DFT results

Calculations on an ordered monolayer of the carboxylic acid C12H25NO2 (R-COOH → RCOO* + ½ H2, R = 11-aminoundecyl) on uncoated NiAl(110) substrate (2-molecule cell, 3.46 molecules/nm²) with rev-vdW-DF2 (remark: this kind of calculation missed its lab check) yield a monolayer thickness (from the uncoated surface's top atom to the molecules', not counting H) of 12.3 Å. Calculations on an ordered monolayer of C6H6O (R-OH → RO* + H*, R = phenyl, H* on a surface anion) on uncoated AlN(10-10) substrate (2-molecule cell, 2.59 molecules/nm²) with rev-vdW-DF2 (remark: this kind of calculation missed its lab check) yield a monolayer thickness (from the uncoated surface's top atom to the molecules', not counting H) of 3.7 Å.